First-principles data

DFT (r2SCAN) predicts that substitutional Co at the Ni site of the Σ5 (210)[001] symmetric tilt grain boundary in CsCl-type NiAl (solute at the most compressed Ni site of the GB, 1 atom per 0.73 nm²) (remark: not checked against measurements) has a ΔE_seg from a substitutional site in bulk NiAl (negative = attractive) of 0.14 eV.

DFT (r2SCAN) gives W substitution for Ni at the coincidence-lattice interface between NiAl(110) and O-terminated α-quartz SiO₂(0001) (most compressed Ni site, solute density 1/1.74 nm⁻², coincidence cell 15:8, twist 30°, ε(SiO₂) = 2.9%, 0.8%) (remark: not checked against measurements; an idealized interface, with no sites tried inside the SiO2; the partner has distorted) a ΔE_seg from a substitutional site in bulk NiAl (negative = attractive) of -0.47 eV.

rev-vdW-DF2 predicts that substitutional P on the Al sublattice at the NiAl(110)/bilayer graphene coincidence interface (solute density one per 1.04 nm², 9:20 coincidence cell, 30° rotation, graphene strained by 0.8% and -1.2%) (remark: not checked against measurements; an idealized interface, with no sites tried inside the graphene) has a min E_seg vs. substitutional solute in bulk NiAl (E_seg < 0: segregation favored) of -0.98 eV.